Crystal & Symmetry & Functional & Result \\
\hline
CdSrICl$_{3}$ & #160 & optB88-vdW & θ$_{D}$^el 143.1 K \\
NaScS$_{2}$ & #160 & DFT (PBEsol) & θ$_{D}$^el 399.1 K \\
LiAlS$_{2}$ & #164 & DFT (PBEsol) & θ$_{D}$^el 537.1 K \\
LuCo2B2 & Fddd & DFT (PBEsol) & θ$_{D}$^el 369.5 K \\
Mg$_{3}$Nb$_{2}$O$_{8}$ & #12 & DFT (PBEsol) & θ$_{D}$^el 521.6 K \\
TaW$_{2}$B$_{6}$ & #166 & PET-OMAD-S (machine-learned potential) & θ$_{D}$^el 566.0 K \\
MgTaN2 & R-3m & DFT (PBEsol) & θ$_{D}$^el 626.5 K \\
Pd$_{4}$Sn & #65 & DFT (PBEsol) & θ$_{D}$^el 263.1 K \\
CdNbPd2 & P4/mmm & HSE06 hybrid DFT & θ$_{D}$^el 319.6 K \\
K2SnMg2Te4 & C2/m & DFT (PBEsol) & θ$_{D}$^el 168.8 K \\
GaGeSb & #164 & HSE06 hybrid DFT & θ$_{D}$^el 287.3 K \\
LaYSc$_{2}$Au$_{4}$Si$_{4}$ & #12 & DFT (PBEsol) & θ$_{D}$^el 299.2 K \\
SnGe$_{4}$Si & #44 & MACE-MPA-0 (machine-learned potential) & θ$_{D}$^el 291.4 K \\
Be$_{2}$Sn$_{2}$P$_{3}$Sb & #5 & DFT (PBEsol) & θ$_{D}$^el 372.3 K \\
YAgCuIn & #216 & DFT (PBEsol) & θ$_{D}$^el 248.7 K \\
Mg$_{3}$Zn$_{3}$SnO$_{8}$ & #12 & DFT (PBEsol) & θ$_{D}$^el 558.2 K \\
In$_{3}$AlAsSb$_{3}$ & #38 & PET-MAD-S 1.6 (machine-learned potential) & θ$_{D}$^el 211.1 K \\
Sr$_{2}$TlInCl$_{6}$ & #146 & DFT (PBEsol) & θ$_{D}$^el 135.8 K \\
ScAl$_{2}$Si & #139 & DFT (PBEsol) & θ$_{D}$^el 619.6 K \\
CuAgZnGeS4 & I-4 & DFT (PBEsol) & θ$_{D}$^el 301.9 K \\
TiMo$_{3}$ & #123 & r2SCAN meta-GGA & θ$_{D}$^el 424.7 K \\
KYSSe & R3m & DFT (PBEsol) & θ$_{D}$^el 299.8 K \\
K$_{2}$TeSOF$_{4}$ & #8 & DFT (PBEsol) & θ$_{D}$^el 183.9 K \\
D022 MoNi$_{3}$ & - & HSE06 hybrid DFT & θ$_{D}$^el 476.9 K \\
BeHg2Zn2S5 & R3m & DFT (PBEsol) & θ$_{D}$^el 259.7 K \\
Sr3CaS3O & P4/mmm & MACE-MPA-0 (machine-learned potential) & θ$_{D}$^el 365.1 K \\
SnPbAuCl$_{7}$ & #1 & DFT (PBEsol) & θ$_{D}$^el 141.1 K \\
TaRu$_{3}$RhAl$_{3}$ & #38 & DFT (PBEsol) & θ$_{D}$^el 482.2 K \\
Sc4GeO8 & C2/m & DFT (PBEsol) & θ$_{D}$^el 538.8 K \\
BaPbHf2O6 & Imm2 & DFT (PBEsol) & θ$_{D}$^el 380.8 K; hole effective mass m$_{h}$* harmonically averaged over directions 1.111 m_0 \\
Rh2CuAl & P4mm & DFT (PBEsol) & θ$_{D}$^el 406.9 K \\
KAlSi & #187 & GAM & θ$_{D}$^el 387.3 K \\